Calculated properties

Q: What does transition-state theory on optB88-vdW//r²SCAN+rVV10 give for MoO2Br2 adsorbed on a full inhibitor layer of acetic acid (bound by AcOH + OH* → C2H3O2* + H2O; 3.4 per nm²) on amorphous SiO2 with 4.1 OH per nm² (1.45 nm² cell, gas at 10 Pa) (remark: not checked against measurements; one patch of a glass that a learned potential made; the slab has a lower form; with estimated vibrations)?
A: The base-10 logarithm of the equilibrium fractional coverage of the intact adsorbate at 400 °C, without reactions is -7.2.

Q: What does transition-state theory on rev-vdW-DF2//r²SCAN+rVV10 give for MoOF4 adsorbed on bare Ru(0001) (1.01 nm² cell, gas at 10 Pa) (remark: this method missed its lab check on desorption; the adsorbed molecule has a nearly broken bond)?
A: The base-10 logarithm of the equilibrium fractional coverage of the intact adsorbate at 250 °C, without reactions is 0.0.

Task: estimate the transition-state theory on optB88-vdW//r²SCAN+rVV10 result for MoO2Br2 adsorbed on a full inhibitor layer of butanethiol (bound by BuSH → C4H9S* + ½ H2; 5.6 per nm²) on bare TiN(100) surface (surface cell area 1.78 nm², p = 10 Pa) (remark: not checked against measurements; the reference layer relaxed to a lower form; with estimated vibrations).
Answer: base-10 logarithm of the equilibrium fractional coverage of the intact adsorbate at 400 °C, without reactions -10.4

Q: What does transition-state theory on optB88-vdW//r²SCAN+rVV10 give for bis(ethylcyclopentadienyl)ruthenium adsorbed on β-Si₃N₄(0001) surface with OH and NH densities of 6.0 and 6.0 nm⁻², respectively (surface cell area 1.50 nm², p = 10 Pa) (remark: not checked against measurements; the slab has a lower form)?
A: The base-10 logarithm of the equilibrium fractional coverage of the intact adsorbate at 250 °C, without reactions is -4.7.

Q: What does transition-state theory on ωB97M-V//r²SCAN+rVV10 give for tetrakis(dimethylamido)hafnium adsorbed on a full inhibitor layer of methanethiol (bound by MeSH + OH* → CH3S* + H2O; 3.3 per nm²), less one molecule per cell, on OH-terminated amorphous HfO₂ (6.7 OH nm⁻²) (surface cell area 1.19 nm², p = 10 Pa) (remark: not checked against measurements; one patch of a glass that a learned potential made; with estimated vibrations)?
A: The base-10 logarithm of the equilibrium fractional coverage of the intact adsorbate at 250 °C, without reactions is -3.3.

Q: What does transition-state theory on r²SCAN+rVV10 give for tetrakis(dimethylamido)hafnium adsorbed on a full inhibitor layer of trichloro(propyl)silane (bound by Si(nPr)Cl3 → SiC3H7* + 3 Cl*; 1.3 per nm²), less one molecule per cell, on bare W(110) (1.48 nm² cell, gas at 10 Pa) (remark: not checked against measurements; the inhibitors move aside, over an unknown barrier; with estimated vibrations)?
A: The base-10 logarithm of the equilibrium fractional coverage of the intact adsorbate at 250 °C, without reactions is 0.0.

Task: estimate the transition-state theory on rev-vdW-DF2//r²SCAN+rVV10 result for MoO2Cl2 adsorbed on a full inhibitor layer of aniline (bound by aniline + OH* → C6H6N* + H2O; 4.5 per nm²), less one molecule per cell, on OH-terminated amorphous Al₂O₃ (7.2 OH nm⁻²) (surface cell area 1.11 nm², p = 10 Pa) (remark: not checked against measurements; one patch of a glass that a learned potential made; the slab has a lower form; with estimated vibrations).
Answer: base-10 logarithm of the equilibrium fractional coverage of the intact adsorbate at 400 °C, without reactions -11.1

Task: estimate the transition-state theory on r²SCAN+rVV10 result for MoCl5 adsorbed on a full inhibitor layer of pinacolborane (bound by HBpin → BC6H12O2* + ½ H2; 2.6 per nm²), less one molecule per cell, on clean Mo(110) (surface cell area 1.54 nm², p = 10 Pa) (remark: not checked against measurements; with estimated vibrations).
Answer: base-10 logarithm of the equilibrium fractional coverage of the intact adsorbate at 400 °C, without reactions 0.0

Task: estimate the transition-state theory on rev-vdW-DF2//r²SCAN+rVV10 result for (cyclopentadienyl)tris(dimethylamido)hafnium adsorbed on a full inhibitor layer of aniline (bound by aniline → C6H6N* + ½ H2; 5.4 per nm²), less one molecule per cell, on clean Cu(111) (surface cell area 1.48 nm², p = 10 Pa) (remark: not checked against measurements; with estimated vibrations).
Answer: base-10 logarithm of the equilibrium fractional coverage of the intact adsorbate at 250 °C, without reactions -10.8